formula & case & theory & remark & Gibbs energy barrier at 25 °C (largest rise from the reactants or any minimum reached first) [kJ/mol] & log10 of the Eyring rate per bond in s⁻¹ (25 °C, 1 mol/L of preassociated etchant) \\
\hline
aqueous-phase reaction of HF and H$_{3}$O⁺ with the Si cluster model SiH$_{2}$(SiH$_{3}$)-SiH$_{3}$ that breaks the Si–Si bond & 3 further explicit waters, etchant at 1 mol/L, its parts already together, direct path with no adduct & ωB97M-V/C-PCM//B3LYP-D4 & this method missed its lab check & 159.1 & -15.1 \\